First-principles data

HSE06 run on La8Te11S in C2 finished: formation enthalpy = -1.85 eV per atom
r2SCAN run on hexagonal YErNi6Si4 in P6/mmm (remark: not the ground state; doubtful) finished: formation enthalpy = -0.72 eV per atom
r2SCAN+SOC run on tetragonal Ta4NbW5 in P4/mmm finished: mean density of states in a window of roughly ±0.4 eV centred on E_F = 0.749 states/eV per atom
PBEsol run on cubic Mn2CoGe in F-43m, Pd_Ge defect, 1 out of 8 (remark: doubtful) finished: substitution energy E_sub = 1.34 eV
PBEsol run on rhombohedral InGaAl3Sb5 in R3m finished: formation enthalpy = -0.10 eV per atom
r2SCAN+SOC run on tetragonal Hf2Cu2Ga in P4/mbm finished: mean density of states in a window of roughly ±0.4 eV centred on E_F = 0.541 states/eV per atom
HSE06 run on InP in P42/mnm, (100) surface, 14.3 Å film finished: average distance from each atom to its closest neighbor = 2.515 Å, film thickness measured between the outermost atomic centers = 12.19 Å, shortest interatomic distance = 2.457 Å
r2SCAN+D3(BJ) run on orthorhombic Zr2IBr5 in Amm2, neutral I_Br defect (site 2 of 3), 32-atom cell, μ_i = μ_i(pure element) finished: formation energy E_f = 0.60 eV